{"formula": "the gas-phase reaction CH2CCHCHCHCCH → CH2CCCHCHCCH + H", "xc": "a collision-limit estimate on ωB97M-V//PBE0-D3(BJ) with Lindemann falloff", "remark": "not checked against measurements", "log10 of the upper limit to the rate constant in s⁻¹ at 300 °C in 100 Pa of N₂": -15.7}
{"formula": "gas-phase reaction Pt(CH3)3Cp → Pt(CH3)2Cp + CH3", "xc": "a collision-limit estimate on ωB97M-V//PBE0-D3(BJ) with Lindemann falloff", "remark": "not checked against measurements", "log10 of the upper limit to the rate constant in s⁻¹ at 300 °C in 100 Pa of N₂": -0.8}
{"formula": "the gas-phase reaction Mo(CH2CHCH2)4 → Mo(CH2CHCH2)3 + CH2CHCH2", "xc": "a collision-limit estimate on CCSD(T)//PBE0-D3(BJ) with Lindemann falloff", "remark": "not checked against measurements; the program warned about an electronic state", "log10 of the upper limit to the rate constant in s⁻¹ at 300 °C in 100 Pa of N₂": 1.3}